DFT results

Task: estimate the r2SCAN+rVV10 result for an F atom (bonded to 2 W of the surface; one of 2 alike) of reacted F2 (split into 2 × F (on W)) on bare W(110) (coverage 0.88 per nm²) (remark: other products may be lower).
Answer: smallest r(F–W) to a substrate atom 2.11 Å, max. F-W bond length (adsorbate-substrate) 2.12 Å and height above the topmost non-hydrogen atom of the adsorbate-free surface 1.6 Å